compound; symmetry; system; functional; remark; result
Zr2WGe6; C222; -; DFT-r2SCAN; -; "ρ_calc 8.736 g cm⁻³; average nearest-neighbor distance ⟨d_NN⟩ 2.673 Å; cell parameter a 5.037 Å; lattice parameter b 8.789 Å; c lattice constant 6.887 Å; average of the 10 shortest interatomic distances from the W site 2.821 Å"
HfLaO6P; P312; -; DFT-r2SCAN; -; bulk modulus B_0 166 GPa
Hf2TaS2Se4; P3m1; -; DFT-HSE06; -; density of states within about 0.2 eV of the Fermi energy 0.211 states/eV per atom
Ag2Cu2InSc2Sn; P-4m2; -; DFT (LDA); -; atomic volume 16.8 Å³ per atom
Hf3S5Te3Zr; P3m1; +2.4% biaxial strain parallel to (0001); MGGAC; -; theoretical VBM–CBM gap 0.34 eV
F6GaTl; R-3; -; DFT-PBEsol; -; "G_Hill 23.64 GPa; Hill-averaged Young's modulus 55.51 GPa; second-order elastic constant C11 52.20 GPa; second-order elastic constant C12 -1.81 GPa; second-order elastic constant C13 27.15 GPa"
Cs6OSe2; P-3m1; at 0.5 GPa; DFT-HSE06; -; atomic volume 38.1 Å³ per atom
CoGaRuV; F-43m; -; DFT-r2SCAN; -; "ρ_calc 9.203 g cm⁻³; average nearest-neighbor distance ⟨d_NN⟩ 2.543 Å; cell parameter a 5.873 Å; average of the 8 shortest interatomic distances from the V site 2.543 Å"
Al2PAs; R-3m; -; optB88-vdW; -; hole eff. mass (directional harmonic avg.) 0.197 mₑ
Cu2SnTe3; Imm2; +1% biaxial strain parallel to (010); HISS; -; atomic volume 29.1 Å³ per atom
Ag2S3Si; P2_1/c; under biaxial strain of +3% in the (001) plane, other dimensions fixed; DFT-PBEsol; -; m_e* 0.24 mₑ
copper(I) dicyanamide (CuC2N3); Cmcm; ε_[001] = +1%, uniaxial; HSE06+D3; -; theoretical VBM–CBM gap 3.89 eV
W4GaGeC2; P-6m2; -; MACE-MPA-0 (machine-learned potential); -; bulk modulus B_0 219 GPa
BiCl6InRb2; R3; -; MACE-MPA-0 (machine-learned potential); -; atomic volume 37.4 Å³ per atom
La2NiCu; Amm2; -; DFT-PBEsol; -; "density of states within about 0.2 eV of the Fermi energy 1.000 states/eV per atom; ⟨v_F⟩ 2.956 10⁵ m/s"
In8N7Sb; P-4m2; -; GFN1-xTB (tight binding); without LO-TO splitting; maximum zone-center phonon frequency (no LO-TO splitting) 444 cm^-1
CdO4TiV; Cm; -; EV93; -; "density of states within about 0.2 eV of the Fermi energy 0.359 states/eV per atom; degree of spin polarisation around E_F 47.78 %; largest local spin magnetic moment μ_spin 2.226 μ_B"
CsEuTe2; P63/mmc; -2.4% uniaxial strain along [0001]; DFT-r2SCAN; -; "density of states within about 0.2 eV of the Fermi energy 0.749 states/eV per atom; degree of spin polarisation around E_F 78.77 %; largest local spin magnetic moment μ_spin 6.287 μ_B; strain energy 2.312 meV atom⁻¹; σ (uniaxial, tension positive) -0.640 GPa"
In2Au4SbBi; Fmmm; -; PET-OMat-S (machine-learned potential); doubtful: it relaxed to a cell whose proportions differ from the given one's by over 8%; "G_Hill 8.92 GPa; Hill-averaged Young's modulus 25.49 GPa; Voigt-Reuss-Hill Poisson ratio ν_VRH 0.429; longitudinal wave velocity of the polycrystalline aggregate 2.503 km s⁻¹; polycrystalline shear wave velocity 0.884 km s⁻¹; θ_D from the mean sound velocity 103.0 K"
HfO4Sn2; P4_2/mbc; -; DFT-r2SCAN; -; atomic volume 17.2 Å³ per atom
BiBrCaSe2; C2/m; -0.75% biaxial strain parallel to (001); DFT-r2SCAN; -; "longest Se bond length in the first coordination shell 3.157 Å; ε_zz (z normal to the (001) plane) 0.438 %"
O4TiV; I-4m2; -; DFT-PBEsol; -; atomic volume 11.0 Å³ per atom
Si7Y3; Cmmm; -; BEEF-vdW; doubtful: it includes the strain energy of another functional's geometry; formation enthalpy -0.35 eV atom⁻¹
AlGeO6Ta; P4_2nm; ε_[001] = +3%, uniaxial; DFT (LDA); -; theoretical VBM–CBM gap 1.71 eV
Mo2Au; I4/mmm; -; DFT-r2SCAN; -; "ρ_calc 13.33 g cm⁻³; average nearest-neighbor distance ⟨d_NN⟩ 2.683 Å; cell parameter a 2.683 Å; c lattice constant 13.46 Å; average of the 12 shortest interatomic distances from the Mo site 2.854 Å"
CoPtY2; P4/mmm; same cell size and shape as Y2CoNi; LDA (VWN); -; "density of states within about 0.2 eV of the Fermi energy 0.621 states/eV per atom; ⟨v_F⟩ 4.636 10⁵ m/s; degree of spin polarisation around E_F -11.07 %; largest local spin magnetic moment μ_spin 0.441 μ_B"
GeOs3; P6_3/mmc; -; DFT-r2SCAN; -; "ρ_calc 18.81 g cm⁻³; average nearest-neighbor distance ⟨d_NN⟩ 2.645 Å; cell parameter a 5.555 Å; c lattice constant 4.250 Å; average of the 12 shortest interatomic distances from the Os site 2.723 Å"
Ir7Ti; Fm-3m; -; DFT (LDA); -; density of states within about 0.2 eV of the Fermi energy 0.718 states/eV per atom
FeIr4La2Si3; P-4m2; -; PET-OMat-S (machine-learned potential); not the ground state; formation enthalpy -0.89 eV atom⁻¹
Ca2CdAsBi; Cmc21; -; DFT-HSE06; -; theoretical min. direct gap 0.842 eV
C2H4N2Te2; P2_1/c; -; rVV10; -; m_e* 1.16 mₑ
SiV; P2_13; -; DFT-HSE06; -; atomic volume 12.9 Å³ per atom